Crystal & Symmetry & Method & Remark & Energy of mixing from SnGeO3 and SnSiO3 in the Cmcm structure [meV/atom] \\
\hline
ordered SnSi0.5Ge0.5O3 & C2/m, no. 12 & rev-vdW-DF2 & doubtful: the cell and its end members may not have kept one structure & 10.18 \\